Fe7Co2Al3 (Immm) (Immm ordering, 67% unlike pairs) was studied in GGA-PBEsol, where its lattice parameter a equals 3.992 Å, its b-axis lattice constant equals 5.652 Å, its lattice parameter c equals 11.98 Å, its crystal density equals 7.244 g/cm^3 and its average nearest-neighbor distance equals 2.437 Å.
Within GGA-PBEsol, BiSbSTe2 (Imm2) is found to have a lattice parameter a of 4.140 Å, a b-axis lattice constant of 6.162 Å, a lattice parameter c of 22.58 Å, a crystal density of 7.128 g/cm^3 and an average nearest-neighbor distance of 2.927 Å.
La4RhAg3 (Pmm2) (-0.75% biaxial strain in the (100) plane) was studied in GGA-PBEsol, where its calculated band gap equals 0.0 eV.
HfFe4Zn2Ge (P4/mmm) was studied in GGA-PBEsol (remark: doubtful: it relaxed to a cell whose proportions differ from the given one's by over 8%), where its D(E) averaged from about 0.2 eV below to about 0.2 eV above EF equals 1.018 states/eV per atom, its spin polarisation near the Fermi level equals -68.17 %, its arithmetic mean of the Voigt and Reuss shear moduli equals 81.84 GPa, its Young's modulus E in the Hill approximation equals 213.7 GPa, its single-crystal elastic constant C11 equals 311.1 GPa and its single-crystal elastic constant C12 equals 77.06 GPa.
ordered NbCoGe0.5Si0.5 (Pmc2_1) was studied in TM, where its D(E) averaged from about 0.4 eV below to about 0.4 eV above EF equals 0.549 states/eV per atom.
Within MACE-MPA-0 (machine-learned potential), VGaO2 (R-3m) (remark: doubtful: it relaxed to a cell whose proportions differ from the given one's by over 8%; without LO-TO splitting) is found to have a highest optical phonon frequency at Γ of 481 cm⁻¹.
Sr5Ag (P4/mmm) was studied in GGA-PBEsol, where its volume equals 43 A^3/atom.
Within LDA, RbCN (Pmmn) is found to have a heat of formation of -0.2 eV per atom. Experiment gives RbCN (Fm-3m) a formation enthalpy of -117 kJ/mol (298.15 K).
Within GGA-PBEsol, Eu6Pt2Au (P-31m) is found to have a D(E) averaged from about 0.2 eV below to about 0.2 eV above EF of 4.483 states/eV per atom, a spin polarisation near the Fermi level of 90.04 % and a largest on-site spin moment of 6.567 μ_B.
LiAuBr2 (R-3m) was studied in r²SCAN, where its calculated band gap equals 2.9 eV.
TaGeSe2 (P6_3/mmc) was studied in HSE, where its single-crystal elastic constant C33 equals 191.4 GPa, its single-crystal elastic constant C44 equals 14.54 GPa, its isotropic Poisson ratio (VRH) equals 0.290, its aggregate compressional wave velocity VP equals 3.908 km/s, its transverse acoustic velocity vT in polycrystalline form equals 2.125 km/s and its θD from the mean sound velocity equals 252.6 K.
Within rVV10, C11H7AuIN (P-1) (pressure: 8 GPa) is found to have a calculated Eg^dir of 1.823 eV.
Within HSE, In3Al2BP6 (P3m1) (at 1.5 GPa) (remark: doubtful: the run may have ended in a false, metastable or unconverged electronic or spin state) is found to have a calculated band gap of 0.6 eV.
Ni3Sn (Fm-3m) was studied in GGA-PBEsol, where its D(E) averaged from about 0.2 eV below to about 0.2 eV above EF equals 0.690 states/eV per atom and its avg. Fermi velocity vF equals 4.708 10⁵ m/s.
Within r²SCAN, Cu7Si2 (P-3m1) (at 6 GPa) is found to have a reflectance R at λ = 589 nm of 40.67 %, a n(589 nm) of 1.867, an extinction coefficient at 589 nm of 2.090, a n(193 nm) of 1.636 and an extinction coefficient at 193 nm of 1.920.
Within HSE, Sc2MnAuC (P4/mmm) (remark: not the ground state) is found to have a calculated band gap of 0.0 eV.
MgZnGa (I4mm) was studied in WC (remark: doubtful), where its avg. Fermi velocity vF equals 11.73 10⁵ m/s.
Within GGA-PBEsol, TbPtC2 (Amm2) ([100] axis strained uniaxially by +1%) is found to have a longest C–X distance (X = first-shell neighbor) of 1.372 Å and a ⟨ε⊥⟩ of -0.101 %.
Within WC, TaZn (P4/nmm) is found to have a D(E) averaged from about 0.2 eV below to about 0.2 eV above EF of 0.879 states/eV per atom and an avg. Fermi velocity vF of 4.117 10⁵ m/s.
scheelite SrWO4 (I41/a) (+3% uniaxial strain along [110]) was studied in HSE, where its calculated band gap equals 6.0 eV.
Within SG4, C6H4Br2S (P2_1/c) (pressure: 0.5 GPa) (remark: doubtful) is found to have an electron effective mass m* of 5.92 m_e.
PbZnS2 (I-42d) was studied in PET-OMAD-S (machine-learned potential), where its heat of formation equals -0.5 eV per atom.
Within HSEsol, WRu4NiAl2 (R-3m) (+2.4% biaxial strain in the (10-10) plane, other dimensions held) is found to have a calculated band gap of 0.0 eV.
Within WC, MgIrSn2 (Cmcm) is found to have a D(E) averaged from about 0.2 eV below to about 0.2 eV above EF of 0.292 states/eV per atom.
Ba3InO4F (I4/mcm) was studied in r2SCANh, where its calculated band gap equals 4.6 eV.
CsRbLi2Br4 (Imm2) (+1.2% shear strain between [100] and [010]) was studied in PET-OMAD-S (machine-learned potential), where its strain energy Es equals 0.069 meV/atom and its shear stress τ equals 0.063 GPa.
VNbO4 (P-4m2) was studied in HSE, where its total magnetic moment per atom equals 0.3 Bohr magnetons per atom.
Within evGW@r2SCAN, K2TaSBr5 (I4mm) is found to have a calculated Eg^dir of 4.633 eV.
Within r²SCAN, ordered ScTe0.75Se0.25 (Cmmm) ([100] axis strained uniaxially by +2.4%) is found to have a calculated band gap of 0.0 eV.
Co4Pd3Ni3 (P3m1) (+1% uniaxial strain along [11-20]) was studied in EAM (force field), where its strain energy Es equals 0.574 meV/atom and its applied uniaxial stress (σ > 0 for tension) equals 1.450 GPa.
NaAuO2 (Cmcm) (+2% uniaxial strain along [010]) was studied in PET-OMat-S (machine-learned potential), where its strain energy Es equals 1.586 meV/atom and its applied uniaxial stress (σ > 0 for tension) equals 1.591 GPa.
Within HSE, Sm2NiZnO6 (C2/m) (remark: doubtful) is found to have a calculated band gap of 2.3 eV.